## CaGdCoNi3 in R3m
r²SCAN results
largest atomic moment: 7.18 μB
magnetisation: 0.64 T
size of the spin polarisation at Fermi level: 44 %
lead of parallel spins over the best other order: -50 meV per magnetic atom

## Y3Cu3O8 in Cmc2_1
r²SCAN+U results
largest atomic moment: 0.62 μB
magnetisation: 0.00 T
lead of parallel spins over the best other order: -45.5 meV per magnetic atom

## EuZnGaSi5As2 in P-3m1
r²SCAN results
remark: the magnetic order is undecided
largest atomic moment: 6.84 μB
magnetisation: 0.38 T
lead of parallel spins over the best other order: 0.0 meV per magnetic atom

## CeCmO4 in P4/nmm
r²SCAN results
remark: the magnetic order is undecided
largest atomic moment: 5.90 μB
magnetisation: 0.88 T
size of the spin polarisation at Fermi level: 100 %
lead of parallel spins over the best other order: 0.0 meV per magnetic atom